Simulation summary

HO2 adsorbed on hydroxylated α-Al2O3(0001), with 15.3 bridging OH per nm², coverage 0.73 per nm², intact
functional: HSE06-D3//r2SCAN+rVV10
remark: not checked against measurements
adsorption energy, defined as E(adsorbate/surface) − E(surface) − E(free adsorbate): -0.92 eV

CH₃ on Ru(0001) in the presence of 6.9 nm⁻² of preadsorbed CH₃, 1.02 nm² surface supercell
functional: r2SCAN+rVV10//rev-vdW-DF2
remark: the same calculation in rev-vdW-DF2 missed its lab check on clean surfaces
energy of adsorption (negative = exothermic): -1.88 eV
change in adsorption energy relative to the clean surface (positive = weaker binding): 0.58 eV

SO2 adsorbed on hydroxylated monoclinic HfO2(-111), with 2.3 terminal OH and 2.3 bridging OH per nm², coverage 0.76 per nm², intact
functional: ωB97M-V//r2SCAN+rVV10
remark: not checked against measurements
adsorption energy, defined as E(adsorbate/surface) − E(surface) − E(free adsorbate): -1.75 eV

Rh(111) with adsorbed CH₃Cl
functional: rev-vdW-DF2
remark: this method missed its lab check
energy of adsorption (negative = exothermic): -0.60 eV
formation energy w.r.t. CH₄(g) + HCl(g) + H₂(g): 0.25 eV